Calculated properties

Compound & Symmetry & System & Method & Remark & Substitution energy [eV] \\
\hline
Al1 Ti1 & C2/m & substitutional vanadium on the Ti site, 1 in 18 & SevenNet-l3i5 (machine-learned potential) & - & 0.46 \\
Bi1 O3 Sc1 & R3c & Sn$_{\mathrm{Sc}}$ center, 1 in 6 & DFT (PBE) & - & 6.39 \\
ordered W$_{0.75}$Mo$_{0.25}$S$_{2}$ & Pmm2 & Sb$_{\mathrm{S}}$ center (site 1 of 4), 1 in 16 & optB88-vdW & doubtful: it includes the strain energy of another functional's geometry & 3.18 \\
ordered SnSi$_{1.5}$Ge$_{1.5}$C & Cm & Ga$_{\mathrm{Sn}}$ center (3-fold site), 1 in 6 & MACE-MPA-0 (machine-learned potential) & doubtful: it relaxed to a cell whose proportions differ from the given one's by over 8% & -1.01 \\
ordered In$_{0.5}$Ga$_{0.5}$N & R3m & Pb$_{\mathrm{Ga}}$ center, 1 in 7 & DFT (PBE) & - & 2.56 \\
sudburyite (PdSb) & P6$_{3}$/mmc & Cd$_{\mathrm{Sb}}$ center, 1 in 16 & DFT (PBEsol) & - & 0.21 \\
ordered Ta$_{0.5}$Nb$_{0.5}$Cr$_{2}$ & F-43m & substitutional vanadium on the Ta site, 1 in 4 & PET-OMAD-S (machine-learned potential) & - & 0.46 \\
ordered Cd$_{0.25}$Hg$_{0.75}$Te & P-43m & Li$_{\mathrm{Cd}}$ center, 1 in 4 & DFT (r2SCAN) & - & -0.37 \\
Al1 Ga2 P3 & P3m1 & Sn$_{\mathrm{Ga}}$ center (site 1 of 2), 1 in 8 & DFT (PBE) & doubtful: it includes the strain energy of another functional's geometry & 1.71 \\
S2 Se2 Ta1 W1 & P3m1 & P$_{\mathrm{S}}$ center (next to 3 W), 1 in 8 & PET-OMat-S (machine-learned potential) & doubtful: it includes the strain energy of another functional's geometry & 1.30 \\
Pd1 Ti2 Zn1 & P4mm & In$_{\mathrm{Zn}}$ center, 1 in 8 & PET-MAD-S 1.6 (machine-learned potential) & - & 0.31 \\
C2 Hf1 Si1 & P3m1 & Ga$_{\mathrm{Si}}$ center (site 1 of 2), 1 in 8 & RPBE & doubtful: it includes the strain energy of another functional's geometry & 1.80 \\
AlSb & F-43m & In substituting for Al, 1 in 16 & PET-OMat-S (machine-learned potential) & - & 0.15 \\
TiTaC2 & P4/mmm & Mn substituting for Ti, 1 in 8 & DFT (r2SCAN) & - & 3.12 \\
ordered Zr$_{0.5}$Ti$_{0.5}$O$_{2}$ & Pmc2$_{1}$ & N$_{\mathrm{O}}$ center (next to 1 Ti and 2 Zr), 1 in 16 & RPBE & doubtful: it includes the strain energy of another functional's geometry & 5.11 \\
Ca3PbF8 & Pm-3m & Cl substituting for F, 1 in 16 & MS2 & doubtful: it includes the strain energy of another functional's geometry & 3.21 \\
ordered Sn$_{0.1}$Ge$_{0.1}$Si$_{0.8}$ & R3m & Al$_{\mathrm{Sn}}$ center, 1 in 4 & DFT (PBEsol) & doubtful: it includes the strain energy of another functional's geometry & -0.15 \\
B2 Nb1 Ti1 & Amm2 & Zr$_{\mathrm{Ti}}$ center, 1 in 7 & DFT (PBEsol) & doubtful: it relaxed to a cell whose proportions differ from the given one's by over 8% & 0.68 \\
In2 N1 Sb1 & P-4m2 & As$_{\mathrm{N}}$ center, 1 in 8 & PET-MAD-S 1.6 (machine-learned potential) & - & -1.58 \\
Al1 Ga1 O3 & R3 & Cl$_{\mathrm{O}}$ center (site 2 of 2), 1 in 24 & RPBE & doubtful: it includes the strain energy of another functional's geometry & 5.14 \\
In1 S1 & P6$_{3}$/mmc & Cd$_{\mathrm{In}}$ center, 1 in 16 & MACE-MPA-0 (machine-learned potential) & doubtful: it includes the strain energy of another functional's geometry & 0.74 \\
SnGe2SeTe2 & P3m1 & Sb substituting for Te (3-fold site), 1 in 8 & PET-OMAD-S (machine-learned potential) & - & 0.52 \\
Al2NP & P3m1 & Pb substituting for Al (3-fold site), 1 in 18 & DFT (PBEsol) & doubtful: it includes the strain energy of another functional's geometry & 1.87 \\
A15 Zr$_{3}$Au & Pm-3n & Pd$_{\mathrm{Au}}$ center, 1 in 8 & PET-OMat-S (machine-learned potential) & - & 0.22 \\
antifluorite Li$_{2}$Se & - & Cl$_{\mathrm{Se}}$ center, 1 in 16 & BLYP & doubtful: it includes the strain energy of another functional's geometry & 1.72 \\
ordered Sn$_{0.5}$GeSi$_{1.5}$N$_{4}$ & C2 & Ga$_{\mathrm{Si}}$ center (site 1 of 2), 1 in 6 & DFT (PBEsol) & - & 3.12 \\
ordered Hf$_{0.25}$Zr$_{0.25}$Ti$_{0.5}$O$_{2}$ & Imm2 & Nb$_{\mathrm{Ti}}$ center (site 1 of 2), 1 in 6 & r²SCAN+rVV10 & doubtful: it includes the strain energy of another functional's geometry & 2.20 \\
ordered Mg$_{0.5}$Zn$_{0.5}$O & P4/mmm & Li$_{\mathrm{Zn}}$ center, under -1.5% of biaxial strain in the (001) plane, 1 in 8 & PET-OMat-S+D3(BJ) (machine-learned potential) & - & -0.76 \\
Ba3 F2 In2 O5 & I4/mmm & Pb$_{\mathrm{In}}$ center, 1 in 4 & PET-OMat-S (machine-learned potential) & - & 2.03 \\
Al1 As1 In2 P2 & P3m1 & Si$_{\mathrm{As}}$ center, 1 in 4 & MS2 & doubtful: it includes the strain energy of another functional's geometry & 1.65 \\
zincblende Si$_{0.5}$Ge$_{0.5}$ & F-43m & Al$_{\mathrm{Si}}$ center, 1 in 16 & DFT (PBEsol) & - & 0.34 \\
Ce2 S6 Zr1 & P-3m1 & Y$_{\mathrm{Ce}}$ center, 1 in 8 & MACE-MPA-0+D3(BJ) (machine-learned potential) & - & 0.49 \\